Calculated properties

Brittle cleavage along a (001) sheet of Ta solutes occupying Mo lattice sites in MoSi$_{2}$ (moly disilicide) (I4/mmm, #139) (C11b structure, 2.44 Ta per nm² or 1 per 4 primitive cells of the plane, charge-neutral cell, cleaved between atomic planes 1.33 Å apart, Si-terminated on both sides) was studied in RPBE on rescaled r2SCAN geometries (remark: not checked against measurements), where its change in work of separation per Ta solute atom vs. the undoped crystal, without surface relaxation equals -0.07 eV, its ideal cleavage strength (rigid separation, estimated at the opening where the r2SCAN stress peaks) equals 31.7 GPa and its relative change in maximum cleavage stress with respect to the pristine crystal, estimated at the separation where the r²SCAN traction peaks equals -1.4 %.